SnSi3C2Ge2 in Cm
functional: DFT-LDA
density of states within about 0.2 eV of the Fermi level: 0.087 states/eV per atom